Computed values

Crystal; Space group; Method; Remark; Enthalpy of formation [eV/atom]
Pr2CaS3; P-3m1; PBEsol; -; -2.17
SnPbSSe; R3m; r²SCAN; -; -0.53
PbAt2; P63mc; r²SCAN+SOC; doubtful: it includes the strain energy of another functional's geometry; -0.46
ordered Cd2Si0.5Ge0.5O4; F-43m; r²SCAN; -; -1.72
Ba3As2; P-3m1; LDA; -; -1.12
HgPbSe2; P3m1; PBEsol+D3(BJ); doubtful: it includes the strain energy of another functional's geometry; -0.13
TeSe3O8; Ama2; HSE06+D3(BJ); -; -0.73
In6Ni2CuPd3; R-3; HSE06; -; -0.32
LiCd2GaS4; I-42m; SevenNet-0 (machine-learned potential); -; -0.83
CdCu2GeTe2Se2; Fmm2; rev-vdW-DF2; -; -0.19
ordered Hf0.5Zr0.5N; Pmma; PBEsol; -; -1.87
LiBaBi; P-6m2; PET-MAD-S 1.6 (machine-learned potential); -; -0.99
Al2CuSeTe3; P1; PBEsol; -; -0.34
IrCsSe2; R3m; rSCAN; doubtful: it includes the strain energy of another functional's geometry; -0.70
SnPtY; P63mc; SevenNet-l3i5 (machine-learned potential); -; -1.07
Hf2TeSe; Pc; LDA; -; -0.91
BeMgSi2As4; I-4; PBEsol; -; -0.20
NbS2H; R3m; HSE06+D3(BJ); -; -1.06
NaLaPbSeTe2; Cmcm; PBEsol; -; -0.94
PtZrHfSe6; Cm; optB88-vdW; doubtful: it includes the strain energy of another functional's geometry; -1.03
CsRbGe2F6; Pm; HSE06; -; -2.54
VAuGa; P-62m; LAK; "not the ground state; doubtful: it includes the strain energy of another functional's geometry"; -0.09
Ga2PtRuTi2; P-6m2; rVV10; -; -0.60
Ti2ZrS3H3Br3; Cm; rVV10; -; -1.17